DFT results

formula; space group; system; functional; remark; result
monoclinic hafnium oxide; -; interstitial carbon atom (C_i), total spin moment of 0 μB in the +4 charge state and 1 μB in the +3 charge state, with a metastable structure in the +3 charge state; HISS; one charge is never the lowest (negative U); "mass-weighted displacement ΔQ between the charge states (+4/+3) 3.28 amu^½ Å; largest displacement of an atom between the charge states (+4/+3) 0.17 Å"
β-Si3N4; P63/m; Nb on Si's site, net spin 0 μB at charge +1 and 1 μB at charge 0; HSE06 hybrid DFT; -; "mass-weighted displacement ΔQ between the charge states (+1/0) 1.28 amu^½ Å; largest displacement of an atom between the charge states (+1/0) 0.10 Å"
CuAu-I ordered InGaAs2; P-4m2; Pt on Ga's site, net spin 1 μB at charge 0 and 0 μB at charge -1; HSE06 hybrid DFT; -; "mass-weighted displacement ΔQ between the charge states (0/-1) 4.09 amu^½ Å; largest displacement of an atom between the charge states (0/-1) 0.19 Å"
4H-silicon carbide; -; substitutional chlorine on the carbon site (Cl_C), at the h site of C, total magnetic moment 1 μ_B for q = +2 and 0 μ_B for q = +1; DD-r2SCAN; the spin is unsure; "mass-weighted displacement ΔQ between the charge states (+2/+1) 0.93 amu^½ Å; largest displacement of an atom between the charge states (+2/+1) 0.11 Å"
diamond cubic silicon; -; interstitial yttrium atom (Y_i), total magnetic moment 1 μB for q = +2 and 2 μB for q = +1; r2SCAN meta-GGA; the spin is unsure; "mass-weighted displacement ΔQ between the charge states (+2/+1) 0.85 amu^½ Å; largest displacement of an atom between the charge states (+2/+1) 0.06 Å"
α-quartz silica; P3221, no. 154; substitutional arsenic on the silicon site complexed with a missing oxygen atom (As_Si–v_O), total spin moment of 1 μB in the +2 charge state and 0 μB in the +1 charge state, with a metastable structure in the +1 charge state; HSE06 hybrid DFT; "it has rearranged away from the named sites; an unsure charge correction"; "mass-weighted displacement ΔQ between the charge states (+2/+1) 2.66 amu^½ Å; largest displacement of an atom between the charge states (+2/+1) 0.17 Å"
IGZO (InGaZnO4); P2/m, no. 10; substitutional phosphorus on the oxygen site (P_O), ordered cations, at the O site with nearest neighbours 3 In + 1 Zn (d_avg = 2.12 Å), spin moment 1 μB in the +6 charge state and 0 μB in the +5 charge state; HISS; "it has rearranged away from the named sites; one charge is never the lowest (negative U); an unsure charge correction"; "mass-weighted displacement ΔQ between the charge states (+6/+5) 4.14 amu^½ Å; largest displacement of an atom between the charge states (+6/+5) 0.32 Å"
corundum (alumina); -; interstitial cobalt atom (Co_i), total spin moment of 2 μB in the +3 charge state and 3 μB in the +2 charge state, with a metastable structure in the +3 charge state; DD-r2SCAN; a lower electronic state was found; "mass-weighted displacement ΔQ between the charge states (+3/+2) 1.32 amu^½ Å; largest displacement of an atom between the charge states (+3/+2) 0.13 Å"
cubic gallium phosphide; -; substitutional ruthenium on the gallium site (Ru_Ga), total magnetic moment 1 μB for q = 0 and 2 μB for q = -1; r2SCAN meta-GGA; the spin is unsure; "mass-weighted displacement ΔQ between the charge states (0/-1) 1.95 amu^½ Å; largest displacement of an atom between the charge states (0/-1) 0.10 Å"
hexagonal gallium nitride; -; substitutional phosphorus on the nitrogen site (P_N), total magnetic moment 1 μB for q = +1 and 0 μB for q = 0; HISS; -; "mass-weighted displacement ΔQ between the charge states (+1/0) 1.41 amu^½ Å; largest displacement of an atom between the charge states (+1/0) 0.10 Å"
bixbyite indium oxide; -; substitutional aluminum on the indium site (Al_In), on In bonded to 6 O at 2.19 Å on average, magnetization 1 μB per cell at charge +1 and 0 μB per cell at charge 0, not the lowest-energy form at charge 0; HISS; -; "mass-weighted displacement ΔQ between the charge states (+1/0) 3.20 amu^½ Å; largest displacement of an atom between the charge states (+1/0) 0.29 Å"
wurtzite AlN; P63mc; C on N's site, net spin 1 μB at charge 0 and 0 μB at charge -1; DD-r2SCAN; this level is far from its measurements; "mass-weighted displacement ΔQ between the charge states (0/-1) 1.15 amu^½ Å; largest displacement of an atom between the charge states (0/-1) 0.10 Å"
ordered Hf0.5Zr0.5O2; Pc, no. 7; substitutional yttrium on the hafnium site (Y_Hf), total spin moment of 2 μB in the +1 charge state and 1 μB in the 0 charge state, with a metastable structure in the 0 charge state; r2SCAN meta-GGA; "the same atoms are lower as another defect; one charge would lose its carrier to a band"; "mass-weighted displacement ΔQ between the charge states (+1/0) 2.54 amu^½ Å; largest displacement of an atom between the charge states (+1/0) 0.13 Å"
C; Fd-3m; F on C's site, net spin 1 μB at charge 0 and 2 μB at charge -1; r2SCAN meta-GGA; may be a broken-symmetry spin state; "mass-weighted displacement ΔQ between the charge states (0/-1) 0.37 amu^½ Å; largest displacement of an atom between the charge states (0/-1) 0.06 Å"
m-zirconia; -; substitutional germanium on the zirconium site (Ge_Zr), total magnetic moment 1 μB for q = -1 and 0 μB for q = -2; DD-r2SCAN; one charge is never the lowest (negative U); "mass-weighted displacement ΔQ between the charge states (-1/-2) 1.86 amu^½ Å; largest displacement of an atom between the charge states (-1/-2) 0.14 Å"
extra O atom at an interstitial site near the amorphous Al2O3/amorphous InGaZnO4 interface; -; d = 5.0 Å from interface 2 into a-Al2O3, first shell: 2 Al / 1 O (charge 0), 3 Al (charge -2); HSE06 hybrid DFT; "one site in one model; this method missed its lab check; includes rebonding"; mass-weighted displacement ΔQ between the charge states (0/-2) 16.4 amu^½ Å